Computed values

amorphous gallium zinc oxide with an atomic Ga:Zn ratio of 2:1, Zn atom (neighbours O at 1.88, 1.90 and 1.92 Å; nearest metal Ga at 2.69 Å; 3.62 Å from the defect) at an O vacancy holding one H (charge 0; as H on metal; the missing O was bonded to 3 Ga; nearest metals Ga at 2.2 Å, Ga at 2.3 Å, Ga at 2.4 Å, Ga at 2.7 Å and Zn at 3.0 Å)
functional: HSE06 on r2SCAN geometries
remark: not checked against measurements; a learned potential made the glass; the isotropic part lacks core polarization; this form is never the stable one in HSE06
contact hyperfine coupling to the Zn-67 nucleus: 38.4 MHz
⁶⁷Zn hyperfine principal value (smallest in magnitude): 30.7 MHz
principal ⁶⁷Zn hyperfine coupling constant of intermediate magnitude: 33.3 MHz
principal ⁶⁷Zn hyperfine coupling constant of largest magnitude: 51.4 MHz

InGaZnO4 (amorphous), Zn atom (neighbours O at 1.92, 2.00 and 2.01 Å; nearest metal Ga at 2.89 Å; 1.97 Å from the defect) at an O vacancy holding one H (charge 0; as H on metal; the missing O was bonded to 1 Ga and 2 Zn; nearest metals Zn at 1.8 Å, Ga at 1.9 Å, Zn at 2.0 Å, Zn at 2.7 Å and Zn at 3.3 Å)
functional: r2SCAN meta-GGA
remark: not checked against measurements; a learned potential made the glass; it may ionize in a larger cell; the isotropic part lacks core polarization; this form is never the stable one in HSE06
contact hyperfine coupling to the Zn-67 nucleus: 68.1 MHz
⁶⁷Zn hyperfine principal value (smallest in magnitude): 61.1 MHz
principal ⁶⁷Zn hyperfine coupling constant of intermediate magnitude: 63.1 MHz
principal ⁶⁷Zn hyperfine coupling constant of largest magnitude: 80.1 MHz